La2Zn2O5 in Pnma was studied in NEVPT2, where its Ni²⁺ ³T_2 absorption band energy equals 1.243 eV, its d–d excitation energy to the ³T_1(F) state of nickel(II) equals 2.16 eV and its Ni²⁺ ³A_2 → ³T_1(P) transition energy equals 3.75 eV.